Computed values

cotunnite-type SrH2 (Pnma) by strained cells' levels (r2SCAN, without spin-orbit coupling) → DP constant for holes 2.1 eV
MgBeSi2As4 (I-4), temperature: 900, bands: hse06, carriers: holes, doping: 19 by strained cells' levels (r2SCAN, without spin-orbit coupling) → DP constant for holes 1.8 eV
TiGe2O6 (P42/mnm), temperature: 900, bands: hse06, carriers: holes, doping: 19 by strained cells' levels (r2SCAN, without spin-orbit coupling) → DP constant for holes 0.5 eV
Mg2HgZnSe4 (I-42m) by strained cells' levels (r2SCAN, without spin-orbit coupling) → DP constant for holes 1.1 eV
Ca4As2S (I-42d) by strained cells' levels (r2SCAN, without spin-orbit coupling) → DP constant for holes 1.3 eV
Ca2CdSb2 (Pnma) by strained cells' levels (r2SCAN, without spin-orbit coupling) → DP constant for holes 1.2 eV
Tl3NbSe4 (I-43m) by strained cells' levels (r2SCAN, without spin-orbit coupling) → DP constant for holes 2.2 eV
ordered CuAlSe0.5S1.5 (C2) by strained cells' levels (r2SCAN, without spin-orbit coupling) → DP constant for holes 0.6 eV
CaAg2Te2 (P-3m1) by strained cells' levels (r2SCAN, without spin-orbit coupling) → DP constant for holes 1.7 eV
In2Te2S (Imm2) by strained cells' levels (r2SCAN, without spin-orbit coupling) → DP constant for holes 2.1 eV
NaNbSe2 (P63/mmc) by strained cells' levels (r2SCAN, without spin-orbit coupling) → DP constant for holes 2.2 eV
AgCuCdSiTe4 (I-4) by strained cells' levels (r2SCAN, without spin-orbit coupling) → DP constant for holes 2.3 eV